When an O atom (bonded to 3 In and 1 Zn; to 2 In and 1 Zn without the defect; 3.21 Å from the defect) at an O vacancy (charge +2; the missing O was bonded to 2 In and 2 Zn; nearest metals In at 1.8 Å, Zn at 2.0 Å, Zn at 2.3 Å, In at 3.0 Å and Ga at 3.3 Å) in amorphous 2:3:1 indium-gallium-zinc oxide is calculated with LAK on r2SCAN geometries (remark: such values missed their lab check; a learned potential made the glass), the ¹⁷O C_Q is 1.49 MHz.
We ran LAK on r2SCAN geometries on an O atom (bonded to 2 In and 1 Ga; 3.09 Å from the defect) at an O vacancy with one H 2.2 Å away (charge -1; as H on metal; the missing O was bonded to 1 In, 1 Ga and 1 Zn; the metals nearest to the vacant site are In at 1.6 Å, Ga at 1.7 Å, Zn at 2.5 Å, Zn at 2.7 Å and Ga at 3.7 Å) in amorphous InGaZnO4 (remark: such values missed their lab check; a learned potential made the glass; metals trap two of the electrons, and in HSE06 such forms are almost never as stable as charge +1) and found that its ¹⁷O C_Q is 4.52 MHz.
We ran HSE06 on r2SCAN geometries on an O atom (bonded to 3 In; 3.58 Å from the defect) at an O vacancy (charge +2; the missing O was bonded to 4 In; nearest metals In at 2.2 Å, In at 2.4 Å, In at 2.5 Å, In at 2.7 Å and In at 3.6 Å) in amorphous 4:1:1 indium-gallium-zinc oxide (remark: such values missed their lab check; a learned potential made the glass) and found that its ¹⁷O C_Q is 4.22 MHz.
When an O atom (bonded to 2 In and 2 Zn at 1.90 to 2.17 Å) in amorphous In-Zn oxide (In:Zn = 1:2) (defect-free, quenched sample 4) is calculated with LAK on r2SCAN geometries (remark: such values missed their lab check; a learned potential made the glass), the ¹⁷O C_Q is -1.96 MHz.